Simulation summary

NaB₂AsO₆ [P4₃2₁2] by r2SCAN → V/N 9.9 Å3/atom
Fe₃O₅ [C2/c] by r2SCAN → total magnetic moment per atom 0.00 μ_B/atom
BeCoCl₄ [I4̄] by r2SCAN+U → crystal density 2.45 g/cm³, formation energy with respect to competing phases 25 meV/atom
LiCuNbO4 [C2/c] by r2SCAN → formation energy from the elements -2.13 eV atom⁻¹
Rb₂Ga₂SeS₃ [Cm] by r2SCAN → r2SCAN electronic dielectric constant 3.79
Hf₂TiO₆ [P2₁/c] by the Bethe-Salpeter equation (on r2SCAN's bands) → lowest singlet exciton binding energy from the Bethe–Salpeter equation 0.864 eV, first bright exciton energy above S_1 252 meV, energy of the first non-dark singlet exciton relative to the lowest singlet 40 meV, total oscillator strength of the lowest bright exciton 0.35 per nm³, f_osc (first bright exciton, optimal polarization) 1.1 per nm³, exciton singlet–triplet splitting 52.7 meV
Na₂PbI₄ [I4/mmm] by DD-r2SCANH with spin-orbit coupling → computed band gap E_g 2.10 eV
CaFe3O5 [Cmcm] by HSE06 → Heyd–Scuseria–Ernzerhof (HSE06) energy gap E_g 0.50 eV
MnO(SO4)·H2O [C2] by r2SCAN → formation energy from the elements -1.41 eV atom⁻¹
KBS₂ [C2/c] by r2SCAN → elastic shear modulus 13 GPa, modulus of elasticity in tension 33 GPa
Cs₂HgTe [Fm3̄m] by HSE06 → computed band gap E_g 2.44 eV
MgV₂H₇ [I4mm] by r2SCAN → formation energy from the elements -0.20 eV atom⁻¹
B₉O₁₃Cl [P2₁] by r2SCAN+rVV10 → formation energy from the elements -2.47 eV atom⁻¹
TlBi3O4Br2 [P4/mmm] by HSE06 → computed band gap E_g 2.10 eV
Ba₃MgBi₂ [P4/mmm] by PBE → formation energy from the elements -0.68 eV atom⁻¹
TaCS [P3̄m1] by r2SCAN+rVV10 → formation energy from the elements -0.42 eV atom⁻¹